DFT results

Calculations on an Y-on-In substitution in cubic In2O3 (charge +1, spin 1/2, on the In site with 6 O at a mean 2.19 Å, about C2 symmetry, nucleus: In with 6 O at 2.12 to 2.23 Å, 4.96 Å from the atom with the most spin, mean of 2 alike) with r²SCAN on HSE06 geometries yield an e²Qq/h of ¹¹⁵In of -123 MHz and a Voronoi spin population of the atom of 0.000 electrons.
With DD-PBE0 on HSE06 geometries, we obtain for a Zn-on-In antisite defect in InGaZnO4 (space group P2/m) (Ga and Zn ordered in rows, charge 0, spin 1/2, on the In site with 6 O at a mean 2.19 Å, about C2h symmetry, nucleus: In with 6 O at 2.16 to 2.23 Å, 2.18 Å from the atom with the most spin, mean of 4 alike) an e²Qq/h of ¹¹⁵In of 139 MHz and a Voronoi spin population of the atom of -0.001 electrons.